1. hexagonal SrPd5(10-10)/rhombohedral KHoS2(10-14) stack: r2SCAN+rVV10 (remark: this method failed a lab check: work of separation) work of interfacial separation 1.27 J/m2
2. P63/mmc Hf2S(0001) on Imma BaAg2(011), fit 2: r2SCAN+rVV10 work of interfacial separation 1.90 J/m2, smallest cross-interface atomic separation 2.77 Å, work function of Hf2S minus that of BaAg2 2.24 eV
3. rhombohedral Fe2O3(0001)/orthorhombic AlTaO4(010) stack: r2SCAN+rVV10 work of interfacial separation 1.75 J/m2, smallest cross-interface atomic separation 1.87 Å, dipole-induced potential shift at the interface -1.07 eV
4. orthorhombic RuGa2(010)/orthorhombic BaBr2(001) stack: r2SCAN+rVV10 work of interfacial separation 0.685 J/m2, smallest cross-interface atomic separation 2.63 Å, dipole-induced potential shift at the interface 1.19 eV
5. Cu(001) coating on tungsten carbide-structured TaN(10−10): r2SCAN+rVV10 work of separation (WoS) 2.11 J/m2, effective work of adhesion min(W_sep, 2γ_metal) 2.11 J/m2, contact angle 87.6 °, interlayer distance at the interface 1.90 Å
6. tetragonal In(001)/cubic PtSn2(111) stack, fit 2: r2SCAN+rVV10 work of interfacial separation 1.07 J/m2, smallest cross-interface atomic separation 2.88 Å, work function of In minus that of PtSn2 -0.196 eV
7. hexagonal NbN(10-11)/orthorhombic Sr2Sn(001) stack: r2SCAN+rVV10 (remark: this method failed a lab check: work of separation) work of interfacial separation 1.57 J/m2
8. tetragonal CuPN2(100)/rhombohedral KNdTe2(0001) stack: r2SCAN+rVV10 work of interfacial separation 0.434 J/m2, smallest cross-interface atomic separation 2.58 Å, dipole-induced potential shift at the interface 3.19 eV
9. orthorhombic RuAl2(001)/orthorhombic BaH2(001) stack: r2SCAN+rVV10 work of interfacial separation 1.38 J/m2, smallest cross-interface atomic separation 1.69 Å, dipole-induced potential shift at the interface 2.56 eV
10. trigonal Ta2C(01-11)/cubic Au(100) stack: r2SCAN+rVV10 work of interfacial separation 3.26 J/m2, smallest cross-interface atomic separation 2.26 Å, work function of Ta2C minus that of Au -0.701 eV
11. cubic V3Si(110)/monoclinic MoTe2(001) stack: r2SCAN+rVV10 work of interfacial separation 2.14 J/m2, smallest cross-interface atomic separation 2.62 Å, work function of V3Si minus that of MoTe2 -0.858 eV
12. cubic SiGe(110)/rhombohedral KNdS2(10-11) stack: r2SCAN+rVV10 work of interfacial separation 0.855 J/m2, smallest cross-interface atomic separation 2.18 Å, dipole-induced potential shift at the interface 2.12 eV
13. I4/mmm Ba2ZrO4(001) on P42/nmc Zn3P2(001): r2SCAN+rVV10 work of interfacial separation 1.00 J/m2, smallest cross-interface atomic separation 1.94 Å, dipole-induced potential shift at the interface -2.29 eV
14. cubic SrO(100)/orthorhombic MgSiN2(010) stack: r2SCAN+rVV10 work of interfacial separation 1.95 J/m2, smallest cross-interface atomic separation 1.81 Å, dipole-induced potential shift at the interface -4.32 eV
15. SiC(110) (F-43m)/tetragonal Ca4As2O(101) stack, fit 3: r2SCAN+rVV10 work of interfacial separation 1.43 J/m2, smallest cross-interface atomic separation 2.40 Å, dipole-induced potential shift at the interface 2.08 eV
16. cubic Ca(100)/orthorhombic Bi2TeO5(100) stack: r2SCAN+rVV10 (remark: this method failed a lab check: work of separation) work of interfacial separation 4.73 J/m2